Ti(CO3)2 in P21/c was studied in r2SCAN+rVV10, where its enthalpy of formation equals -2.01 eV atom⁻¹.
Experiment gives Mn(NO3)2 (phase not stated) a formation enthalpy of -576.3 kJ/mol (298 K). Mn(NO3)2 in Pa-3 was studied in r2SCAN+U, where its enthalpy of formation equals -0.80 eV atom⁻¹.
Mg3Co4Ge3 in Cmcm, no. 63 was studied in r2SCAN, where its enthalpy of formation equals -0.18 eV atom⁻¹.
As measured, GaPO4 (trigonal, P3121) has a formation enthalpy of -1413 kJ/mol. GaPO4 in C2221 was studied in r2SCAN, where its enthalpy of formation equals -2.31 eV atom⁻¹.
Mn3Ir in I4/mmm, no. 139 was studied in r2SCAN, where its enthalpy of formation equals -0.35 eV atom⁻¹.
Within r2SCAN+rVV10, YAlAs2 in Pnma is found to have an enthalpy of formation of -0.96 eV atom⁻¹.
Within r2SCAN, CaHfO in Pmmn, no. 59 is found to have an enthalpy of formation of -2.10 eV atom⁻¹.
Sc2Ni in I4/mmm, no. 139 was studied in r2SCAN, where its enthalpy of formation equals -0.28 eV atom⁻¹.
Au2ScRuO6 in Cmmm, no. 65 was studied in r2SCAN, where its enthalpy of formation equals -1.23 eV atom⁻¹.
Within r2SCAN, Ti3Si4 in Cmcm, no. 63 is found to have an enthalpy of formation of -0.58 eV atom⁻¹.
MnRuGa6 in Pmn2_1, no. 31 was studied in r2SCAN, where its enthalpy of formation equals -0.22 eV atom⁻¹.
Within r2SCAN, Hf6Ge in Iba2, no. 45 is found to have an enthalpy of formation of -0.25 eV atom⁻¹.
Sr5VSb4 in R3, no. 146 was studied in r2SCAN, where its enthalpy of formation equals -1.08 eV atom⁻¹.
Sr2TiTaO6 in P2_1/c, no. 14 was studied in r2SCAN+U, where its enthalpy of formation equals -3.41 eV atom⁻¹.
Si2O3NH in I2_12_12_1, no. 24 was studied in r2SCAN+rVV10, where its enthalpy of formation equals -2.22 eV atom⁻¹.
Within r2SCAN, Rh3F4 in P-1, no. 2 is found to have an enthalpy of formation of -1.28 eV atom⁻¹.
Within r2SCAN, LiRhSn in P6_3/mmc, no. 194 is found to have an enthalpy of formation of -0.50 eV atom⁻¹.
SiTeS4 in C222_1, no. 20 was studied in r2SCAN+rVV10, where its enthalpy of formation equals -0.27 eV atom⁻¹.
Within r2SCAN, Ti5Co2GaC5 in P4/mmm is found to have an enthalpy of formation of -0.74 eV atom⁻¹.
Within r2SCAN, Sc2ZrTc in Cmcm, no. 63 is found to have an enthalpy of formation of -0.17 eV atom⁻¹.
Within r2SCAN+U, Mn2Ga2O5 in P6_3/mmc, no. 194 is found to have an enthalpy of formation of -2.02 eV atom⁻¹.
Within r2SCAN+U, Lu3CuO6 in Ibca is found to have an enthalpy of formation of -3.04 eV atom⁻¹.
ScTiCN in R3m, no. 160 was studied in r2SCAN, where its enthalpy of formation equals -1.44 eV atom⁻¹.
Within r2SCAN+rVV10, ZrSe4 in P-3m1, no. 164 is found to have an enthalpy of formation of -0.69 eV atom⁻¹.
Experiment gives GaAs (F-43m) a formation enthalpy of -17 kcal/mol (298 K). SC16 GaAs in Pa-3 was studied in r2SCAN, where its enthalpy of formation equals -0.29 eV atom⁻¹.
Fe2MnAl in P4/mmm, no. 123 was studied in r2SCAN, where its enthalpy of formation equals -0.15 eV atom⁻¹.
SrCo2GeO6 in P6_3/m, no. 176 was studied in r2SCAN+U, where its enthalpy of formation equals -1.93 eV atom⁻¹.
BaCuO2 in Cmcm was studied in HSE06, where its enthalpy of formation equals -1.71 eV atom⁻¹.
Within r2SCAN, GeN2 in I-4m2, no. 119 is found to have an enthalpy of formation of 0.59 eV atom⁻¹.
LiHgPb2 in P-3m1, no. 164 was studied in r2SCAN, where its enthalpy of formation equals -0.07 eV atom⁻¹.
Ti3RuGa2Ge3 in P1 was studied in r2SCAN, where its enthalpy of formation equals -0.54 eV atom⁻¹.
SrSi9 in R-3m was studied in r2SCAN, where its enthalpy of formation equals -0.11 eV atom⁻¹.